DFT results

Crystal & Symmetry & Functional & Theoretical minimum direct energy gap [eV] \\
\hline
BaAu3GaS4 & P2_12_12_1, No. 19 & r2SCAN & 2.65 \\
Sr3VO5 & Pcca & r²SCAN+U & 0.25 \\